First-principles data

Q: What does rev-vdW-DF2 give for the reaction HI* → H* + I* on Rh(111) precovered with 1.9 (Cp) per nm² (1.57 nm² cell) (remark: the saddle is mainly another motion than the bond's breaking)?
A: The I-H bond length in the transition state (breaking bond) is 1.67 Å, the magnitude of the TS imaginary frequency with the slab atoms held fixed is 118 cm^-1, the net atomic Bader charges summed over the adsorbate in the transition state is 0.12 e and the ZPE correction to the forward barrier is -0.01 eV.